{"formula": "ZnPb4 intermetallic", "sg": "Ccce", "xc": "DFT-PBE", "ΔEf [eV/atom]": 0.1}
{"formula": "ZrSeTe", "case": "sheet, two layers, turned 180°, Se over Te", "xc": "PBE+D3(BJ)", "remark": "doubtful", "electron work function [eV]": 4.9}